Computed values

- GdCo3B2 [P6/mmm], C on the B site, doped with 8.33% carbon: LDA density of states within about 0.4 eV of the Fermi energy 0.521 states/eV per atom, spin polarization near the Fermi level 3.69 %, total magnetic moment per cell 41.65 Bohr magnetons, maximum atom-resolved spin moment 6.875 Bohr magnetons
- VCrP2Se8 [C2]: rVV10 density of states within about 0.4 eV of the Fermi energy 0.360 states/eV per atom, spin polarization near the Fermi level 66.06 %, maximum atom-resolved spin moment 2.698 Bohr magnetons
- ordered W0.5Mo0.5N [Pmm2], S on the N site (next to 4 Mo and 2 W), doped with 6.25% sulfur: PBE density of states within about 0.4 eV of the Fermi energy 0.552 states/eV per atom
- W2MoVS8 [Pmm2]: LDA density of states within about 0.4 eV of the Fermi energy 0.237 states/eV per atom
- Zr2Ga [I4/mcm], neutral Zr vacancy, 24 atoms per supercell: r2SCAN density of states within about 0.4 eV of the Fermi energy 0.953 states/eV per atom
- In5GaAs6 [Amm2], neutral In vacancy (next to 6 As), 24-atom cell: revPBE density of states within about 0.4 eV of the Fermi energy 0.334 states/eV per atom
- SnGe4C [P3m1]: optB86b-vdW density of states within about 0.4 eV of the Fermi energy 0.205 states/eV per atom
- Ni6CuIn2Au3 [Pmm2]: LDA density of states within about 0.4 eV of the Fermi energy 0.792 states/eV per atom
- C15 TaV2 [Fd-3m], neutral N interstitial, 24-atom cell: r2SCAN+SOC (remark: doubtful) density of states within about 0.4 eV of the Fermi energy 0.677 states/eV per atom
- NiCuAl2 [P4/mmm], Ag on the Cu site, doped with 12.5% silver: PBEsol density of states within about 0.4 eV of the Fermi energy 0.236 states/eV per atom
- LaCu2Si2 [I4/mmm], Pt on the Cu site, 1-in-10 replacement: r2SCAN density of states within about 0.4 eV of the Fermi energy 0.291 states/eV per atom
- ordered PtGe0.5Si0.5 [Pmn21], Ga on the Ge site, doped with 25% gallium: PBEsol density of states within about 0.4 eV of the Fermi energy 0.234 states/eV per atom
- Co2HfSi2 [I4/mmm]: LDA density of states within about 0.4 eV of the Fermi energy 0.553 states/eV per atom
- Ti2V2Mn2FeCo [P4mm]: PBE density of states within about 0.4 eV of the Fermi energy 0.660 states/eV per atom, spin polarization near the Fermi level 21.01 %, maximum atom-resolved spin moment 0.648 Bohr magnetons
- HfPdAl [F-43m]: PBE (remark: doubtful) density of states within about 0.4 eV of the Fermi energy 1.119 states/eV per atom
- SnGe [P-3m1]: optB88-vdW density of states within about 0.4 eV of the Fermi energy 0.070 states/eV per atom
- L21 LuAu2In: PBE density of states within about 0.4 eV of the Fermi energy 0.373 states/eV per atom
- TaGe2 [P3212]: r2SCAN density of states within about 0.4 eV of the Fermi energy 0.301 states/eV per atom
- AuGaAl [R-3m]: PBEsol density of states within about 0.4 eV of the Fermi energy 0.278 states/eV per atom
- fluorite-type niobium dihydride, neutral Nb vacancy, 48 atoms per supercell: PBE density of states within about 0.4 eV of the Fermi energy 0.367 states/eV per atom
- Si5C [P-6m2], neutral Si vacancy (site 1 of 5), 36 atoms per supercell: GFN1-xTB (tight binding) density of states within about 0.4 eV of the Fermi energy 0.371 states/eV per atom
- AuBe [P213]: PBE+D4 (remark: doubtful) density of states within about 0.4 eV of the Fermi energy 0.211 states/eV per atom
- TaMoN2 [P-6]: LDA density of states within about 0.4 eV of the Fermi energy 0.490 states/eV per atom
- Cs4Os8O23N [C2]: r2SCAN density of states within about 0.4 eV of the Fermi energy 0.510 states/eV per atom